1. H interstitial in 5:1:3 (In:Ga:Zn) amorphous In-Ga-Zn oxide, 168-atom model no. 1: HSE06 (relaxed in HSE06) (remark: a learned potential made the glass; the activation energy is too high, to judge by measurements) activation energy for long-range migration out of the deepest trap site, charge +1 1.34 eV